First-principles data

With DFT (r2SCAN), we obtain for Sc12Co6Te (No. 204) a bulk modulus of 77 GPa.
With DFT (r2SCAN), we obtain for SrV2As2 (I4/mmm) a unscreened plasma energy of free electrons of 2.93 eV, a least unscreened plasma energy over polarisations of 1.86 eV, a lowest plasmon of 15.71 eV, a sunlight absorbed by an opaque piece of 60 %, a daylight through a 10 nm film of 46 % and a width of hyperbolic range of 0.00 eV.
With DFT (r2SCAN), we obtain for Ag4Zn2Ga (No. 65) a quadrupole coupling size (Ga) of 13.1 MHz and a highest NQR line (Ga) of 6.73 MHz.
Calculations on Pt3B (No. 44) with DFT (r2SCAN) yield a mean Bader charge (Pt) of -0.19 e and a mean Bader charge (B) of 0.57 e.
Calculations on Y2RuSn2 (No. 12) with DFT (r2SCAN) yield a field gradient Vzz (Ru) of 5.94 ×10²¹ V/m², a field gradient's asymmetry (Ru) of 0.04, a quadrupole coupling size (Ru) of 66.0 MHz and a highest NQR line (Ru) of 19.8 MHz.
With r²SCAN+rVV10, we obtain for La4BiTe2Se (No. 10) an elastic constant (C46) of 25.1 GPa.
With DFT (r2SCAN), we obtain for MnCuZn4 (No. 123) a magnetisation of 0.54 T and a spin polarisation at Fermi level of -30 %.
With r²SCAN+rVV10, we obtain for C10H8FeN4O2 (No. 2) a computed band gap of 1.45 eV.